Calculations on the reaction Ti(CH3CH(CH3)O)2(NH3)* → Ti(CH3CH(CH3)O)(NH3)* + CH3CH(CH3)O* on N/Ti-terminated TiN(100) with harmonic transition-state theory on r2SCAN+rVV10//rev-vdW-DF2 (remark: the same calculation in rev-vdW-DF2 missed its lab check on barriers) yield a log10 of the rate constant of the forward reaction in s⁻¹ at 200 °C of -3.5, a log10 of the rate constant of the forward reaction in s⁻¹ at 300 °C of -0.8, a log10 of the rate constant of the forward reaction in s⁻¹ at 400 °C of 1.1 and a log₁₀(k_−1/s⁻¹), reverse step, per site with θ = 1 for each reacting adsorbate, T = 300 °C of 11.4.
With harmonic transition-state theory on RPBE//rev-vdW-DF2, we obtain for the H-transfer step from adsorbed CH₃NC(CH₃)NCH₂O to the Cu(111) surface, CH₃NC(CH₃)NCH₂O* → CH₃NC(CH₃)NCHO* + H* a log10 of the rate constant of the forward reaction in s⁻¹ at 200 °C of 6.1, a log10 of the rate constant of the forward reaction in s⁻¹ at 300 °C of 7.3, a log10 of the rate constant of the forward reaction in s⁻¹ at 400 °C of 8.2 and a log₁₀(k_−1/s⁻¹), reverse step, per site with θ = 1 for each reacting adsorbate, T = 300 °C of 1.8.
With harmonic transition-state theory on rev-vdW-DF2, we obtain for the reaction Ru(cymene)(tmm)* + O* → Ru(tmm)* + cyclo[C(CH(CH3)2)CH(O)CHC(CH3)CHCH]* on Ru(0001) (cymene: p-cymene, tmm: trimethylenemethane) (remark: this method missed its lab check on barriers; the path may rise further; only an estimate, as no saddle converged) a log₁₀(k_1/s⁻¹), forward step, per site with θ = 1 for each adsorbed reactant, T = 200 °C of -12.6, a log₁₀(k_1/s⁻¹), forward step, per site with θ = 1 for each adsorbed reactant, T = 300 °C of -7.9, a log₁₀(k_1/s⁻¹), forward step, per site with θ = 1 for each adsorbed reactant, T = 400 °C of -4.6 and a log₁₀(k_−1/s⁻¹), reverse step, per site with θ = 1 for each reacting adsorbate, T = 300 °C of -20.8.
Calculations on HCOOH* dissociation to COOH* + H* on Cl/Mo(110) with 5.3 Cl atoms/nm² (1.12 nm² cell) with harmonic transition-state theory on RPBE//rev-vdW-DF2 (remark: the layer rearranges into a higher form than its reference, and a lower one may exist; the barrier may be too high, as the path starts above the reactants' lowest state) yield a log10 of the rate constant of the forward reaction in s⁻¹ at 200 °C of 12.0, a log10 of the rate constant of the forward reaction in s⁻¹ at 300 °C of 12.2 and a log10 of the rate constant of the forward reaction in s⁻¹ at 400 °C of 12.4.
With harmonic transition-state theory on rev-vdW-DF2, we obtain for the reaction CH2CHCHC* → CHCHCHC* + H* on Ir(111) (remark: this method missed its lab check on barriers) a log10 of the rate constant of the forward reaction in s⁻¹ at 200 °C of 9.0, a log10 of the rate constant of the forward reaction in s⁻¹ at 300 °C of 9.6, a log10 of the rate constant of the forward reaction in s⁻¹ at 400 °C of 10.1 and a log₁₀(k_−1/s⁻¹), reverse step, per site with θ = 1 for each reacting adsorbate, T = 300 °C of 8.2.
Calculations on SiHI* dissociation to SiI* + H* over Si-terminated TiSi(210) (lattice constants b < c < a) with harmonic transition-state theory on rev-vdW-DF2 (remark: this method missed its lab check on barriers) yield a log10 of the rate constant of the forward reaction in s⁻¹ at 200 °C of 9.4, a log10 of the rate constant of the forward reaction in s⁻¹ at 300 °C of 10.1, a log10 of the rate constant of the forward reaction in s⁻¹ at 400 °C of 10.7 and a log₁₀(k_−1/s⁻¹), reverse step, per site with θ = 1 for each reacting adsorbate, T = 300 °C of 12.0.
With harmonic transition-state theory on RPBE//rev-vdW-DF2, we obtain for the reaction NH* → H* + N* on Al/Ir-terminated IrAl(110) a log10 of the rate constant of the forward reaction in s⁻¹ at 200 °C of -1.9, a log10 of the rate constant of the forward reaction in s⁻¹ at 300 °C of 0.7, a log10 of the rate constant of the forward reaction in s⁻¹ at 400 °C of 2.6 and a log₁₀(k_−1/s⁻¹), reverse step, per site with θ = 1 for each reacting adsorbate, T = 300 °C of 3.2.
Calculations on the decomposition of surface-bound Ta(CO)₃ to surface-bound Ta(CO)₂ and CO on silicon-terminated TaSi₂(101̄2) with harmonic transition-state theory on rev-vdW-DF2 (remark: this method missed its lab check on barriers) yield a log10 of the rate constant of the forward reaction in s⁻¹ at 200 °C of 8.3, a log10 of the rate constant of the forward reaction in s⁻¹ at 300 °C of 9.0, a log10 of the rate constant of the forward reaction in s⁻¹ at 400 °C of 9.5 and a log₁₀(k_−1/s⁻¹), reverse step, per site with θ = 1 for each reacting adsorbate, T = 300 °C of 9.1.